{"compound": "Ru located at the Σ5 (001) twist grain boundary of fcc Cu", "system": "Γ = 1/0.64 atoms/nm²", "method": "DFT (r2SCAN)", "remark": "not checked against measurements", "free-surface segregation energy from a substitutional site in bulk Cu (negative if bound) (solute left where the cleavage finds it) [eV]": 0.58}
{"compound": "Mg atom at the Cu/Ta₂N coincidence interface with Cu(111) parallel to Ta-terminated trigonal Ta₂N(0001)", "system": "one solute atom per 0.72 nm², with Ta₂N strained -1.2% and -1.2% to fit a 13:9 surface-cell match at 13.9° rotation", "method": "DFT (r2SCAN)", "remark": "not checked against measurements; an idealized interface, with no sites tried inside the Ta2N; the conductor would break within itself first", "free-surface segregation energy from a substitutional site in bulk Cu (negative if bound) (solute on the Cu fracture surface) [eV]": -0.59}